DFT results

Within HSE06, the (111) surface of Ir6Al2B [Fm-3m] (13.6 Å film) (remark: doubtful: it includes the strain energy of another functional's geometry) is found to have a surface energy of 2.52 J m⁻².

CaYPd6 [P-6m2] was studied in SCAN+rVV10, where its average DOS within approximately ±0.4 eV of the Fermi level equals 0.751 states/eV per atom.

Mg2NiO3(11-20) [P-3m1] (film 4.5 angstroms in thickness) was studied in HSE06 (remark: doubtful: the run may have ended in a false, metastable or unconverged electronic or spin state), where its magnetic moment per atom equals 0.22 μ_B/atom.

Sc4AsTe3 [I4/mmm] was studied in PET-MAD-S 1.6 (machine-learned potential), where its bulk modulus B0 equals 65 GPa.

A neutral iodine-on-bromine antisite defect in KIBr2 [R-3m] (28-site supercell) was studied in HSE06, where its calculated largest eigenvalue gap in the neighborhood of the Fermi level equals 2.782 eV and its calculated highest occupied to lowest unoccupied eigenvalue gap equals 2.782 eV.

Au2Bi3(0001) [P6_3/mmc] (film 13.3 angstroms in thickness) was studied in r2SCAN+SOC, where its vacuum work function equals 4.16 eV.

Within PBEsol, Zr2RuPtGe2 [Pmc21] is found to have an E_f of -0.92 eV/atom.

A neutral selenium-on-tin antisite defect (site 3 of 3) in TaSn3S2Se6 [P3m1] (48-site supercell) was studied in r2SCAN+D3(BJ), where its average DOS within approximately ±0.4 eV of the Fermi level equals 0.202 states/eV per atom.